{"compound": "InGaZnO4 quenched into the amorphous state at 3 K ps⁻¹", "system": "O vacancy (charge +1; the missing O was bonded to 3 In; nearest metals In at 2.1 Å, In at 2.2 Å, In at 2.3 Å, Zn at 2.9 Å and Ga at 3.4 Å)", "method": "HSE06 on r2SCAN geometries", "remark": "not checked against measurements; a learned potential made the glass; this form is never the stable one in HSE06", "RMS field spread σ_B of the whole In, Ga and H EPR hyperfine pattern about its center of gravity [mT]": 294.7, "rms width of the whole ESR spectrum from In, Ga and H hyperfine coupling with the dominant nucleus omitted [mT]": 83.7, "participation ratio P of the spin distribution (~170-atom cell, whole cell = 1)": 0.057}
{"compound": "wurtzite GaN with 29.2% Sc on the cation sublattice", "system": "unstressed, disorder represented by a single Ga34Sc14N48 quasirandom cell", "method": "r2SCAN", "remark": "the same calculation in r2SCAN+rVV10 missed its lab check", "ε_xx^∞ (x ⊥ c)": 5.70, "electronic contribution-only relative permittivity ε_∞,33, 3 ∥ c": 5.85}